Crystal & Symmetry & Theory & Result \\
\hline
hafnium tungsten boride (Hf2WB6) & P6/mmm & DFT-r2SCAN & colour CIELAB (L*) 76; colour CIELAB (a*) 3; colour CIELAB (b*) 9; colour CIELAB (C*) 10 \\
strontium hafnium oxide (SrHfO3) & R-3c & DFT-r2SCAN & mean Bader basin volume (Sr) 16.5 Å³; mean Bader basin volume (Hf) 9.7 Å³; mean Bader basin volume (O) 14.1 Å³ \\